1. tetragonal In₆IrCa (space group No. 123): r2SCAN CIE 1976 lightness 81, CIELAB red-green coordinate a* -1, CIE 1976 b* coordinate -2, C*ab 3